Computed values

PBEsol ΔSCF on r2SCAN+rVV10 geometries run on amorphous SiO2 surface at a coverage of 4.1 OH per nm², C atom (in a molecule with no bond to the surface; bonded to O and 2 C; one of 2 alike) of intact adsorbed acetylacetone (enol), surface coverage 0.69 nm⁻² (remark: not checked against measurements; one small patch, and a learned potential made the glass; the surface is metastable, as it has a lower form) finished: C 1s core-electron binding energy shift (ΔCEBE) relative to C attached to O and 2 C in gas-phase 2,4-pentanedione, with bond lengths to heavy atoms of 1.25, 1.43 and 1.50 Å = 0.01 eV